orthorhombic Ba₄TeSeH₄ (#65) by HSE06 (remark: doubtful: it includes the strain energy of another functional's geometry) => excess enthalpy over a mechanical mixture of I4/mmm Ba₂TeH₂ and I4/mmm Ba₂SeH₂ 10.25 meV per atom